Computed values

r2SCAN predicts that Bi₂AuNi (space group P3̄m1) (on the lattice of NiAuSn2) (remark: doubtful: differences from other cells or methods may come from unequal k-meshes, smearings or other settings) has a lowest optical phonon frequency at Γ (imaginary shown as negative) of 106.1 1/cm.